Computed values

free-standing monolayer WSSe (Janus 2H) / r²SCAN+rVV10 (remark: such values missed their lab check) / valence band maximum vs. vacuum: -5.67 eV
amorphous indium zinc oxide with an atomic In:Zn ratio of 1:2, O atom (bonded to 1 In and 3 Zn; 3.69 Å from the defect) at an O vacancy holding two H (charge 0; as two H on metals; the missing O was bonded to 2 In and 2 Zn; nearest metals Zn at 1.9 Å, In at 2.1 Å, In at 2.2 Å, Zn at 3.0 Å and Zn at 3.3 Å) / r2SCAN meta-GGA (remark: not checked against measurements; a learned potential made the glass; with the core hole its sign may differ) / O 1s XPS binding energy shift (initial-state approximation) referenced to the mean of all O sites in the defect-free film: 0.10 eV / O 1s binding energy shift in the initial-state approximation, relative to the same atom without the defect: 0.01 eV
gas-phase reaction SiCl(CH3)3 + cyclo[NHSiH2NHSiH2] → Si(CH3)3(cyclo[NSiH2NHSiH2]) + HCl, second reactant: a molecular model of a silazane ring of two Si; surface modeled: silicon nitride / PBE0-D3(BJ)//ωB97X-D3(BJ) (remark: not checked against measurements; a structure keeps a stray imaginary mode) / enthalpy change from reactants to products at 298 K: 28.6 kJ/mol
W(CO)6 adsorbed on hydroxylated monoclinic ZrO2(-111), with 4.5 bridging OH per nm², coverage 0.75 per nm², intact / r²SCAN+rVV10 / shortest bond from adsorbate O to surface Zr: 2.61 Å / largest W-C bond length change, adsorbed minus free molecule: -0.025 Å
amorphous In-Ga oxide (In:Ga = 3:1), O atom (of a hydroxyl; neighbours In at 2.13 Å (which has 6 O), In at 2.27 Å (6 O), In at 2.30 Å (6 O); H at 1.003 Å; 1.0 Å from the defect) at interstitial H (charge +1; as a hydroxyl; nearest metals In at 2.5 Å, In at 2.7 Å, In at 2.7 Å, In at 2.9 Å and In at 3.0 Å), 1 eV broadening, energy scale calibrated to ZnO's measured peak / LAK with a full core hole on r²SCAN geometries (remark: not checked against measurements; a learned potential made the glass; includes a lasting rearrangement of the glass) / cross section at the 1st of 2 maxima in the O K-edge NEXAFS spectrum: 0.97 Mb / cross section at the 2nd of 2 maxima in the O K-edge NEXAFS: 1.44 Mb
amorphous indium gallium oxide with an atomic In:Ga ratio of 1:2, In atom (bonded to 5 O; to 6 O without the defect; 3.66 Å from the defect) at an O vacancy (charge 0; the missing O was bonded to 4 In; nearest metals In at 1.9 Å, In at 2.1 Å, In at 2.2 Å, Ga at 3.3 Å and In at 3.6 Å) / r2SCAN meta-GGA (remark: such values missed their lab check, which had only other elements; a learned potential made the glass) / ¹¹⁵In quadrupolar coupling constant C_Q: -382 MHz / asymmetry ηQ of the quadrupole coupling tensor: 0.51
hydroxylated monoclinic HfO2(-111), with 2.3 terminal OH and 2.3 bridging OH per nm², Hf atom (in C6H17HfN2; bonded to H and 2 N, and to 2 O of the surface) of the adsorbed product of the step O-Hf(NEtMe)3* → O-HfH(NEtMe)2* + MeN=CHMe (earlier: Hf(NEtMe)4 binds at O-H and loses NEtMe as HNEtMe), coverage 0.76 per nm² / r²SCAN on r²SCAN+rVV10 geometries (remark: the product may have lower forms) / ground-state Bader charge of Hf: 2.36 e / final-state Bader charge of Hf, including the core-hole charge: 2.38 e / ΔN_Bader of the adsorbate (core-hole state minus ground state, overestimates charge transfer): 0.41
vacuum-separated Hf0.5Zr0.5O2 (110) slab containing 6 cation planes and constructed from the tetragonal structure (space group P42/nmc), indexed using lattice parameters 3.6, 3.6 and 5.2 Å, Hf planes alternating with Zr planes, 2 exchange(s) of type O → 2 F per 26 Å² on each of the two surfaces / r²SCAN+rVV10 (remark: not checked against measurements; it may have no barrier to the lower form; only metastable) / avg. bond length of surface F (CN = 2): 2.11 Å / avg. Bader charge of surface F (CN = 2): -0.74 e / avg. bond length of surface O (CN = 3): 2.10 Å / avg. Bader charge of surface O (CN = 3): -1.32 e
gas-phase ion-pair formation e⁻ + Pd(hfac)2 → Pd(hfac)⁺ + hfac⁻ + e⁻, hfac: hexafluoroacetylacetonato / PBE0-D3(BJ)//ωB97X-D3(BJ) (remark: not checked against measurements) / Eth (thermochemical, 0 K): 8.20 eV
SiH3OC(CH3)(CHC(CH3)(O)) on the (111) surface of copper / detailed balance with unit sticking on optB88-vdW//rev-vdW-DF2 (remark: the same calculation in rev-vdW-DF2 missed its lab check on binding energies; a lower, chelated state may have been missed; some starts fell apart, so it may be short-lived) / desorption rate constant at 200 °C, log10(k/s⁻¹): 9.7 / desorption rate constant at 300 °C, log10(k/s⁻¹): 11.1 / desorption rate constant at 400 °C, log10(k/s⁻¹): 11.9
amorphous InGaZnO4 of low density (4.75 g/cm³), In atom (with a share of the trapped electrons; neighbours O at 2.03, 2.12 and 2.18 Å; nearest metal Ga at 2.83 Å; 3.03 Å from the defect) at interstitial H (charge -1; as a hydroxyl; nearest metals Ga at 2.6 Å, In at 2.9 Å, In at 3.0 Å, Ga at 3.8 Å and Zn at 3.8 Å) / LAK ΔSCF on r²SCAN geometries (remark: not checked against measurements; a learned potential made the glass; metals trap two of the electrons, and in HSE06 such forms are almost never as stable as charge +1; without the cell's charged background, about 0.2 eV higher per unit of positive charge) / In 3d core-level shift (CLS) from the mean In binding energy in the pristine film: -0.59 eV
a-In–Ga–Zn–O with cation ratio In:Ga:Zn = 3:1:1, O atom (bonded to 4 In at 2.08 to 2.57 Å), sample 3, generated by quenching, no defect introduced / LAK on r²SCAN geometries (remark: such values missed their lab check; a learned potential made the glass) / oxygen-17 quadrupolar coupling C_Q: 2.50 MHz